We ran PET-OMat-S (machine-learned potential) on CuHg2AlSe4 in Pmn21 and found that its average volume per atom is 26.2 Å^3/atom.
We ran HSE06 hybrid DFT on Ba2MgAu6Si in R-3m (remark: doubtful) and found that its electronic DOS in a window of about ±0.2 eV centered on the Fermi energy is 0.324 states/eV per atom.
We ran GGA-PBEsol on SrAu3 in R-3m and found that its bulk modulus K is 61 GPa.
We ran BEEF-vdW on HgZn2S3 (010) in Fdd2 (11.7 Å film) and found that its ionisation energy is 6.19 eV.
When a slab cut parallel to the (100) plane of Ba2Cu2O3 (about 13 Å thick (on the ordered crystal's own axes), with Pb for the outermost Ba) is calculated with DFT-LDA, the ionisation energy is 4.61 eV.
We ran HSE06 hybrid DFT on neutral antisite Mo on the Ru sublattice in Mo5RuIrAl in Pmm2 (32-atom cell, from the pure elements) (remark: doubtful: it includes the strain energy of another functional's geometry) and found that its E_form is 0.09 eV.
When a (010) film of Nb3Pd (about 9 Å thick ({110} on the underlying cubic axes), with Zr for the outermost Nb) is calculated with PBEsol+DMFT, the calculated bandgap energy is 0.00 eV.
When ordered Ba3Sn0.5Ge0.5O in Fm-3m is calculated with GGA-PBEsol, the average volume per atom is 31.1 Å^3/atom.
We ran TM on substitutional Cr on the Mg site in bridgmanite (magnesium metasilicate) in Pnma (1 in 8) and found that its calculated largest energy gap near the Fermi level is 2.292 eV and its calculated gap between the highest occupied and lowest unoccupied levels is 1.004 eV. Experimentally, undoped MgSiO3 (enstatite, Pbca) has a band gap of 8.8 eV (300 K, normal-incidence specular reflectance).
We ran GGA-PBEsol on LaNiO3 (010) in C2/c (5.4 Å film) and found that its magnetic moment is 0.21 μB per atom.
We ran GGA-PBEsol on ordered Zn1.5Cd0.5GePbAs4 in C2 and found that its ΔE_f is -0.03 eV per atom.
We ran HSE06 hybrid DFT on cupric hexafluorosilicate in P-1 and found that its ΔE_f is -2.75 eV per atom.
We ran HSE06 hybrid DFT on substitutional Hf on the Ti site (3-fold site) in Ti8SiC3 in R-3m (1 in 16) and found that its substitutional energy is -0.38 eV.
When Cs4CrTe4 (110) in I-42m (21.2 Å film) is calculated with GGA-PBEsol, the surface energy σ is 0.21 J/m^2.
When IrAsTe (001) in P21/c (12.4 Å film) is calculated with r2SCAN meta-GGA, the mean nearest-neighbor separation is 2.478 Å, the slab thickness d between the centres of the outermost atoms is 10.55 Å and the minimum interatomic distance is 2.361 Å.
When Pd3Se2 (100) in Cmcm (5.4 Å film) is calculated with r2SCAN meta-GGA, the mean nearest-neighbor separation is 2.511 Å, the slab thickness d between the centres of the outermost atoms is 3.759 Å and the minimum interatomic distance is 2.475 Å.
When a two-dimensional crystal of molybdenum dioxydichloride in Cc (1 layer) is calculated with HISS, the E_vac − E_CBM is 5.85 eV.
We ran DFT-LDA on HfSSe in Cm and found that its calculated bandgap energy is 0.55 eV.
We ran DFT-LDA on Pd3Se in I-4 (remark: doubtful: it includes the strain energy of another functional's geometry) and found that its ΔE_f is -0.07 eV per atom.
When a slab cut parallel to the (010) plane of Ta3Al (about 10 Å thick (on the ordered crystal's own axes), with In for the outermost Al) is calculated with r2SCAN meta-GGA, the electron work function is 4.68 eV.
We ran r2SCAN meta-GGA on a neutral Se vacancy (next to 4 Zn) in ordered Cd0.25Zn0.75Se0.5Te0.5 in R3m (32-atom cell, from the pure elements) and found that its E_form is 3.62 eV.
When Ta4Ir5Zn in P4/mmm is calculated with PET-OMat-S (machine-learned potential), the arithmetic mean of the Voigt and Reuss shear moduli is 84.82 GPa, the VRH-averaged elastic modulus E is 227.3 GPa, the elastic stiffness c11 is 355.1 GPa, the elastic stiffness c12 is 163.0 GPa, the elastic stiffness c13 is 184.8 GPa and the elastic stiffness c33 is 355.5 GPa.
When Ti2NbCN2 (100) in I4mm (7.6 Å film) is calculated with BLYP, the electron work function is 2.73 eV.
We ran PET-MAD-S 1.6+D3(BJ) (machine-learned potential) on ordered Cd0.8Hg0.2S0.8Se0.2 in Cm and found that its ΔE_f is -0.72 eV per atom.